According to r2SCAN on r2SCAN+rVV10 geometries, a free-standing (101) slab of polar orthorhombic (Pca21) Hf₀.₅Zr₀.₅O₂ with 8 cation layers (polar axis along c, alternating Hf and Zr planes, 5 H₂O adsorbed per 37 Å² surface cell on each side) (remark: not checked against measurements; some molecules are loosely bound and turn easily; sensitive to the arrangement of H) has an E_vac(P+ face) − E_vac(P− face) of -3.73 eV.